LAK predicts that rock-salt MgS (Fm-3m) has a ΔHf of -1.62 eV per atom. In the lab, it shows a formation enthalpy of -348 kJ/mol (niningerite, 298.15 K).